{"formula": "gaseous Re(CH3O)Cl4", "xc": "ωB97X-D3(BJ)", "μ [D]": 3.01}